Simulation summary

A neutral selenium-on-tellurium antisite defect (3-fold site) in a sheet of ordered Sc<sub>2</sub>Se<sub>1.5</sub>Te<sub>1.5</sub> (20-atom cell, chemical potentials of the pure elements) was studied in PBE, where its defect formation enthalpy ΔH<sub>f</sub> equals -0.76 eV.
A neutral bismuth-on-ruthenium antisite defect in BiRuY (F-43m) (24-atom cell, chemical potentials of the pure elements) was studied in PET-OMat-S (machine-learned potential), where its defect formation enthalpy ΔH<sub>f</sub> equals -0.33 eV.
A neutral carbon vacancy defect in WHfCN (P3m1) (36-atom cell, chemical potentials of the pure elements) was studied in PET-OMat-S (machine-learned potential), where its defect formation enthalpy ΔH<sub>f</sub> equals 2.69 eV.
Within MACE-MPA-0 (machine-learned potential), a neutral tin-on-magnesium antisite defect (site 2 of 2) in SnMg<sub>2</sub>GeO<sub>6</sub> (R3) (40-atom cell, chemical potentials of the pure elements) is found to have a defect formation enthalpy ΔH<sub>f</sub> of 4.23 eV.
A neutral platinum vacancy defect in Al<sub>3</sub>CuPt (P3m1) (referenced to the elemental phases, 45 atoms per supercell, biaxial ε<sub>∥</sub> = +2% in (0001)) was studied in LDA (remark: doubtful: it includes the strain energy of another functional's geometry), where its defect formation enthalpy ΔH<sub>f</sub> equals 3.49 eV.
A neutral oxygen vacancy defect (next to 3 Mg and 3 Zn) in Zn<sub>2</sub>Mg<sub>5</sub>O<sub>7</sub> (C2/m) (56-atom cell, chemical potentials of the pure elements) was studied in PBEsol, where its defect formation enthalpy ΔH<sub>f</sub> equals 5.19 eV.
Within PBEsol, a neutral palladium vacancy defect in PdCo<sub>2</sub> (Immm) (Co-rich case, periodic cell with 27 atoms) is found to have a defect formation enthalpy ΔH<sub>f</sub> of 2.24 eV.
Within PBE, a neutral As vacancy in GaAs (Cmc21) (under +1% of biaxial strain in the (10-10) plane, 32-atom cell, As-rich) (remark: doubtful: it includes the strain energy of another functional's geometry) is found to have a defect formation enthalpy ΔH<sub>f</sub> of 2.74 eV.
A neutral magnesium vacancy defect (site 2 of 3) in Mg<sub>7</sub>Li (P-6m2) (biaxially strained by +0.5% in the (0001) plane, supercell of 48 atoms, lithium-rich) was studied in PBE+D3(BJ) (remark: doubtful: it includes the strain energy of another functional's geometry), where its defect formation enthalpy ΔH<sub>f</sub> equals 1.06 eV.
A neutral boron vacancy defect (site 1 of 3) in AlB<sub>5</sub>N<sub>6</sub> (R3) (48-atom cell, chemical potentials of the pure elements) was studied in PBEsol, where its defect formation enthalpy ΔH<sub>f</sub> equals 7.90 eV.
A neutral zirconium-on-titanium antisite defect in ordered Zr<sub>0.5</sub>Ti<sub>0.5</sub>N (R-3m) (28-atom cell, chemical potentials of the pure elements) was studied in MACE-MPA-0 (machine-learned potential), where its defect formation enthalpy ΔH<sub>f</sub> equals 0.17 eV.
Within WC, a neutral silicon-on-germanium antisite defect in ordered Ge<sub>0.1</sub>Si<sub>0.9</sub> (R3m) (Ge-rich case, periodic cell with 40 atoms) (remark: doubtful: it includes the strain energy of another functional's geometry) is found to have a defect formation enthalpy ΔH<sub>f</sub> of -0.09 eV.
A neutral silicon vacancy defect in RuNi<sub>3</sub>Si<sub>8</sub> (Pm-3m) (24-atom cell, chemical potentials of the pure elements) was studied in PBE, where its defect formation enthalpy ΔH<sub>f</sub> equals 1.64 eV.
Neutral interstitial nitrogen in Ta<sub>4</sub>N<sub>5</sub> (I4/m) (Ta-rich case, periodic cell with 36 atoms) was studied in PET-MAD-S 1.6 (machine-learned potential), where its defect formation enthalpy ΔH<sub>f</sub> equals 4.77 eV.
A neutral aluminum vacancy defect (site 2 of 5) in Al<sub>5</sub>GaP<sub>6</sub> (Cm) (36-atom cell, chemical potentials of the pure elements) was studied in r2SCAN, where its defect formation enthalpy ΔH<sub>f</sub> equals 5.40 eV.
A neutral bismuth vacancy defect (site 1 of 3) in tsumoite (bismuth monotelluride) (Bi-rich case, periodic cell with 36 atoms) was studied in PBE+D3(BJ), where its defect formation enthalpy ΔH<sub>f</sub> equals 1.82 eV.
Within PBE, a neutral copper vacancy defect in Al<sub>2</sub>CuAg<sub>2</sub> (Immm) (35-atom cell, chemical potentials of the pure elements) (remark: doubtful) is found to have a defect formation enthalpy ΔH<sub>f</sub> of 0.45 eV.
Within PET-MAD-S 1.6 (machine-learned potential), a neutral Sb vacancy (next to 4 Ni and 8 Pt) in Pt3Ni3Sb2 (P-4m2) (32-atom cell, from the pure elements) is found to have a defect formation enthalpy ΔH<sub>f</sub> of 0.85 eV.
Within PBE, a neutral lead vacancy defect in PZT 50/50 (Pm) (30-atom cell, chemical potentials of the pure elements) (remark: doubtful: it includes the strain energy of another functional's geometry) is found to have a defect formation enthalpy ΔH<sub>f</sub> of 3.43 eV.
Within PBE, a neutral fluorine interstitial defect in germanium nitride (I-43d) (Ge-rich case, periodic cell with 28 atoms) is found to have a defect formation enthalpy ΔH<sub>f</sub> of 1.14 eV.
Within LDA, a neutral O vacancy (next to 1 Ga and 2 Ge) in Ga2Al2GeO8 (C2/m) (26-atom cell, from the pure elements) (remark: doubtful: it includes the strain energy of another functional's geometry) is found to have a defect formation enthalpy ΔH<sub>f</sub> of 4.75 eV.
Within PET-MAD-S 1.6 (machine-learned potential), a neutral indium-on-gallium antisite defect (site 2 of 2) in AlGa<sub>2</sub>In<sub>2</sub>As<sub>5</sub> (Cm) (30-atom cell, chemical potentials of the pure elements) is found to have a defect formation enthalpy ΔH<sub>f</sub> of 0.07 eV.
A neutral selenium vacancy defect in MoWSe<sub>2</sub>Te<sub>2</sub> (P-6m2) (24-atom cell, chemical potentials of the pure elements) was studied in LDA (remark: doubtful: it includes the strain energy of another functional's geometry), where its defect formation enthalpy ΔH<sub>f</sub> equals 3.86 eV.
Within r2SCAN, neutral interstitial carbon in Si<sub>3</sub>CGe<sub>2</sub> (P3m1) (24-atom cell, chemical potentials of the pure elements) (remark: doubtful: it includes the strain energy of another functional's geometry) is found to have a defect formation enthalpy ΔH<sub>f</sub> of 1.51 eV.
A neutral Zn-on-Cu antisite in CuZnS2 (P-4m2) (32-atom cell, from the pure elements) was studied in PET-OMAD-S (machine-learned potential), where its defect formation enthalpy ΔH<sub>f</sub> equals -1.21 eV.
Within r2SCAN, a neutral molybdenum-on-niobium antisite defect (site 2 of 2) in MoNbN<sub>2</sub> (P3m1) (32-atom cell, chemical potentials of the pure elements) is found to have a defect formation enthalpy ΔH<sub>f</sub> of 1.12 eV.
A neutral N vacancy (site 4 of 4) in alpha-Si3N4 (P31c) (28-atom cell, Si-rich) was studied in PBEsol, where its defect formation enthalpy ΔH<sub>f</sub> equals 3.77 eV.
Within PBEsol, a neutral platinum-on-lithium antisite defect in ordered Na<sub>0.5</sub>Li<sub>0.5</sub>Pt<sub>2</sub> (F-43m) (24-atom cell, chemical potentials of the pure elements) is found to have a defect formation enthalpy ΔH<sub>f</sub> of 2.71 eV.
Within SevenNet-0 (machine-learned potential), a neutral oxygen vacancy defect (site 1 of 2) in AlInSc<sub>2</sub>O<sub>6</sub> (R3) (40-atom cell, chemical potentials of the pure elements) is found to have a defect formation enthalpy ΔH<sub>f</sub> of 4.53 eV.
A neutral palladium vacancy defect in Ga<sub>6</sub>PdLa (P4/mmm) (32-atom cell, chemical potentials of the pure elements) was studied in PBE, where its defect formation enthalpy ΔH<sub>f</sub> equals 2.11 eV.
Within PET-MAD-S 1.6 (machine-learned potential), a neutral titanium-on-hafnium antisite defect in TiHfN (Cmmm) (24-atom cell, chemical potentials of the pure elements) is found to have a defect formation enthalpy ΔH<sub>f</sub> of 0.00 eV.
Within PBE+D3, neutral interstitial zinc in Zn<sub>4</sub>GeSiO<sub>8</sub> (I-4) (28-atom cell, chemical potentials of the pure elements) (remark: doubtful: it includes the strain energy of another functional's geometry) is found to have a defect formation enthalpy ΔH<sub>f</sub> of 3.47 eV.